According to r2SCAN+SOC, electrons in AgB4O6F (C2) has a Seebeck coefficient at 900 K (doping 1e+18 per cm³) of -590 μV/K, a Seebeck coefficient at 900 K (doping 1e+19 per cm³) of -392 μV/K, a Seebeck coefficient at 900 K (doping 1e+20 per cm³) of -203 μV/K and a Seebeck coefficient at 900 K (doping 1e+21 per cm³) of -59 μV/K.
At the r2SCAN+SOC level, electrons in CoSc7Cl12 (R-3) (remark: The undoped crystal's own electrons and holes change the coefficient by 10 μV/K or more up to 10²⁰ per cm³ at 300 K, up to 10²¹ at 600 K and up to 10²¹ at 900 K, and the second set's often at heavier doping and lower temperature too. Those values, of which some even have their sign reversed, hang on the gap, and on giving electrons and holes the same relaxation time. r2SCAN usually makes a gap too narrow. HSE06 gives these bands a gap of 0.65 eV; The electrons are so heavy that they may hop rather than move in bands, which the calculation assumes) shows a Seebeck coefficient at 900 K (doping 1e+18 per cm³) of 162 μV/K, a Seebeck coefficient at 900 K (doping 1e+19 per cm³) of 162 μV/K, a Seebeck coefficient at 900 K (doping 1e+20 per cm³) of 160 μV/K and a Seebeck coefficient at 900 K (doping 1e+21 per cm³) of 114 μV/K.
According to HSE06+SOC, n-type carriers in Ca₂Pd(PO₄)₂ (#12) has a Seebeck coefficient at 900 K (doping 1e+18 per cm³) of -782 μV/K, a Seebeck coefficient at 900 K (doping 1e+19 per cm³) of -584 μV/K, a Seebeck coefficient at 900 K (doping 1e+20 per cm³) of -385 μV/K and a Seebeck coefficient at 900 K (doping 1e+21 per cm³) of -180 μV/K.
At the r2SCAN+SOC level, electrons in CsHS2O6F2 (C2/c) shows a Seebeck coefficient at 900 K (doping 1e+18 per cm³) of -565 μV/K, a Seebeck coefficient at 900 K (doping 1e+19 per cm³) of -368 μV/K and a Seebeck coefficient at 900 K (doping 1e+20 per cm³) of -181 μV/K.
According to r2SCAN+SOC, electrons in alpha-quartz-type GaAsO4 (P3121) has a Seebeck coefficient at 900 K (doping 1e+18 per cm³) of -529 μV/K, a Seebeck coefficient at 900 K (doping 1e+19 per cm³) of -332 μV/K and a Seebeck coefficient at 900 K (doping 1e+20 per cm³) of -152 μV/K.
At the r2SCAN+SOC level, p-type transport in anatase HfO₂ shows a Seebeck coefficient at 900 K (doping 1e+18 per cm³) of 877 μV/K, a Seebeck coefficient at 900 K (doping 1e+19 per cm³) of 679 μV/K, a Seebeck coefficient at 900 K (doping 1e+20 per cm³) of 481 μV/K and a Seebeck coefficient at 900 K (doping 1e+21 per cm³) of 285 μV/K.
According to HSE06+SOC, p-type transport in ordered Sn₀.₅Si₀.₅Se₂ (#112) has a Seebeck coefficient at 900 K (doping 1e+18 per cm³) of 717 μV/K, a Seebeck coefficient at 900 K (doping 1e+19 per cm³) of 578 μV/K, a Seebeck coefficient at 900 K (doping 1e+20 per cm³) of 380 μV/K and a Seebeck coefficient at 900 K (doping 1e+21 per cm³) of 182 μV/K.
At the r2SCAN+SOC level, holes in Pb2Sb2O7 (Ima2) shows a Seebeck coefficient at 900 K (doping 1e+18 per cm³) of 811 μV/K, a Seebeck coefficient at 900 K (doping 1e+19 per cm³) of 612 μV/K, a Seebeck coefficient at 900 K (doping 1e+20 per cm³) of 414 μV/K and a Seebeck coefficient at 900 K (doping 1e+21 per cm³) of 216 μV/K.
According to HSE06+SOC, n-type carriers in LiBaSb (#194) has a Seebeck coefficient at 900 K (doping 1e+18 per cm³) of -640 μV/K, a Seebeck coefficient at 900 K (doping 1e+19 per cm³) of -463 μV/K, a Seebeck coefficient at 900 K (doping 1e+20 per cm³) of -271 μV/K and a Seebeck coefficient at 900 K (doping 1e+21 per cm³) of -115 μV/K.
According to r2SCAN+SOC, p-type transport in ordered CuGaTe₁.₅S₀.₅ (#5) (remark: The undoped crystal's own electrons and holes change the coefficient by 10 μV/K or more up to 10¹⁸ per cm³ at 900 K, and the second set's often at heavier doping and lower temperature too. Those values hang on the gap, and on giving electrons and holes the same relaxation time. r2SCAN usually makes a gap too narrow. HSE06 gives these bands a gap of 1.36 eV) has a Seebeck coefficient at 900 K (doping 1e+18 per cm³) of 339 μV/K, a Seebeck coefficient at 900 K (doping 1e+19 per cm³) of 445 μV/K, a Seebeck coefficient at 900 K (doping 1e+20 per cm³) of 264 μV/K and a Seebeck coefficient at 900 K (doping 1e+21 per cm³) of 126 μV/K.
According to HSE06+SOC, n-type carriers in GeSe₂ (#43) has a Seebeck coefficient at 900 K (doping 1e+18 per cm³) of -689 μV/K, a Seebeck coefficient at 900 K (doping 1e+19 per cm³) of -491 μV/K, a Seebeck coefficient at 900 K (doping 1e+20 per cm³) of -292 μV/K and a Seebeck coefficient at 900 K (doping 1e+21 per cm³) of -105 μV/K.
At the r2SCAN+SOC level, n-type carriers in Ba₃HfF₁₀ (#63) (remark: The electrons are so heavy that they may hop rather than move in bands, which the calculation assumes) shows a Seebeck coefficient at 900 K (doping 1e+18 per cm³) of -755 μV/K, a Seebeck coefficient at 900 K (doping 1e+19 per cm³) of -556 μV/K, a Seebeck coefficient at 900 K (doping 1e+20 per cm³) of -357 μV/K and a Seebeck coefficient at 900 K (doping 1e+21 per cm³) of -152 μV/K.